r2SCAN on HSE06 geometries predicts that Se substituting for O (Se_O) in low quartz (silica) (charge -1, spin 1/2, about C1 symmetry, nucleus: O with 2 Si at 1.60 to 1.61 Å, 3.47 Å from the atom with the most spin) (remark: this charge is never the stable one) has an electric quadrupole interaction constant eQV_zz/h of O-17 of -5.14 MHz and a net unpaired spin inside the atomic Voronoi polyhedron of 0.022 electrons.
r2SCAN on HSE06 geometries gives Ni substituting for Hf (Ni_Hf) in m-hafnium oxide (charge +2, spin 1, about C1 symmetry, nucleus: O with 3 Hf at 2.02 to 2.18 Å, 2.76 Å from the atom with the most spin) (remark: a lower, rearranged state exists; the sign means little, as η is near 1) an electric quadrupole interaction constant eQV_zz/h of O-17 of 1.26 MHz.